First-principles data

Crystal & Symmetry & System & Functional & Remark & Huang Rhys factor (charge +2, from the geometry of charge +1) & Effective phonon energy (charge +2, along the +2/+1 configuration coordinate) [meV] & Effective phonon energy (charge +1, along the +2/+1 configuration coordinate) [meV] \\
\hline
alpha-quartz SiO$_{2}$ & P3$_{2}$21 & P-H pair (P$_{Si}$–H$_{i}$), total magnetic moment 0 μB for q = +2 and 1 μB for q = +1 & hybrid DFT (HSE06) & it has rearranged away from the named sites; one charge is never the lowest (negative U); the pair isn't bound at some charges; one vibration describes it poorly; such values missed their lab check & 68 & 66 & 39 \\